According to DFT-r2SCAN, HfMgO$_6$Sc$_2$ (#148) has a hole conductivity effective mass (directional harmonic mean) of 2.933 m_0, a Hill shear modulus of 78.00 GPa, an isotropic Young's modulus in the Voigt–Reuss–Hill (VRH) scheme of 195.0 GPa, an elastic modulus C$_{11}$ of 361.7 GPa and an elastic modulus C$_{12}$ of 124.9 GPa.

According to DFT-PBEsol, ScLu2AlO6 (C2/m) has a hole conductivity effective mass (directional harmonic mean) of 1.202 m_0, a Hill shear modulus of 71.66 GPa, an isotropic Young's modulus in the Voigt–Reuss–Hill (VRH) scheme of 190.3 GPa, a Poisson's ratio from the Hill-averaged bulk and shear moduli of 0.328 and a longitudinal wave speed c$_L$ in a polycrystal of 5.989 km/s.

According to DFT-r2SCAN, Cl$_2$F$_4$GaTl (#12) (remark: doubtful) has a hole conductivity effective mass (directional harmonic mean) of 1.293 m_0.

According to DFT-PBEsol, Ba$_2$La$_4$O$_7$S (#160) (remark: doubtful) has a hole conductivity effective mass (directional harmonic mean) of 2.114 m_0.

According to DFT-r2SCAN, AlF$_5$Na$_2$ (#123) (remark: doubtful) has a hole conductivity effective mass (directional harmonic mean) of 3.080 m_0.

According to DFT-r2SCAN, Ba$_4$Cd$_2$PSb$_3$ (#8) has a hole conductivity effective mass (directional harmonic mean) of 0.397 m_0.

At the DFT (LDA) level, Br$_4$I$_2$K$_2$Te (#12) shows a hole conductivity effective mass (directional harmonic mean) of 1.249 m_0.

At the DFT-PBEsol level, AlCa$_4$Ga$_3$O$_{10}$ (#42) (remark: doubtful) shows a hole conductivity effective mass (directional harmonic mean) of 1.376 m_0.

According to DFT-PBEsol, Fe$_3$P$_2$Ti$_2$ (#160) has a hole conductivity effective mass (directional harmonic mean) of 0.632 m_0, a Hill shear modulus of 119.2 GPa, an isotropic Young's modulus in the Voigt–Reuss–Hill (VRH) scheme of 305.6 GPa, an elastic modulus C$_{11}$ of 400.6 GPa and an elastic modulus C$_{12}$ of 149.3 GPa.

According to DFT-r2SCAN, bismuth orthoniobate (#88) has a hole conductivity effective mass (directional harmonic mean) of 1.263 m_0.

At the DFT-r2SCAN level, YLi5F8 (I-4m2) (remark: doubtful) shows a hole conductivity effective mass (directional harmonic mean) of 3.882 m_0.

According to TASK, half-Heusler IrSbZr has a hole conductivity effective mass (directional harmonic mean) of 0.308 m_0.

According to DFT (LDA), K2AlTlI6 (R3) (remark: doubtful) has a hole conductivity effective mass (directional harmonic mean) of 1.343 m_0.

According to DFT-PBEsol, Be$_2$F$_5$Rb (#5) (remark: doubtful) has a hole conductivity effective mass (directional harmonic mean) of 4.197 m_0.

According to DFT-r2SCAN, Sr2CdO3 (Immm) (remark: doubtful) has a hole conductivity effective mass (directional harmonic mean) of 1.162 m_0.

According to r²SCAN+rVV10, PbTi2O5 (C2) (remark: doubtful) has a hole conductivity effective mass (directional harmonic mean) of 2.074 m_0.

According to r²SCAN+D3(BJ)-ATM, GeMg$_4$O$_8$Si (#82) (remark: doubtful) has a hole conductivity effective mass (directional harmonic mean) of 6.041 m_0.

At the BLYP level, AgK$_3$Se$_4$Zn$_2$ (#8) (remark: doubtful) shows a hole conductivity effective mass (directional harmonic mean) of 5.186 m_0.

At the r²SCAN+rVV10 level, K$_3$LuTe$_6$Y$_2$ (#12) shows a hole conductivity effective mass (directional harmonic mean) of 0.346 m_0 and a formation energy referenced to the R$\bar{3}$m phases of KLuTe$_2$ and KYTe$_2$ of 0.743 meV atom⁻¹.

At the MS1 level, Al$_4$CaO$_8$Sr (#6) (remark: doubtful) shows a hole conductivity effective mass (directional harmonic mean) of 1.051 m_0.

At the DFT-PBEsol level, As$_2$Cs$_3$Na$_3$ (#166) (remark: doubtful: the gap is so narrow that the bands may be inverted) shows a hole conductivity effective mass (directional harmonic mean) of 1.558 m_0.

At the TASK level, Pb4SnS3Se2 (I4mm) shows a hole conductivity effective mass (directional harmonic mean) of 0.188 m_0.

At the DFT-HSE06 level, HfLi$_2$Na$_2$Te$_4$ (#21) (remark: doubtful) shows a hole conductivity effective mass (directional harmonic mean) of 2.693 m_0.

At the r²SCAN+D3(BJ) level, In4AlSb3P2 (Cm) shows a hole conductivity effective mass (directional harmonic mean) of 0.113 m_0 and a formation energy referenced to the Imm2 phases of In$_4$AlSb$_5$ and In$_4$AlP$_5$ of 35.26 meV atom⁻¹.